Computed values

Task: estimate the TASK result for an interstitial C defect in the near-interface region of a SiO2/4H-SiC(11-20) stack (1.3 Å into the amorphous SiO2 from interface 2, bonded to 1 C + 1 H + 1 O + 1 Si at charge +2, bonded to 1 O + 2 Si at charge -2) (remark: one site in one model; shallow levels aren't counted; the defect moves or rebonds away from this site).
Answer: stable charge with the Fermi level at the VBM of 4H-SiC 2 e and stable charge with the Fermi level at the CBM of 4H-SiC 0.00 e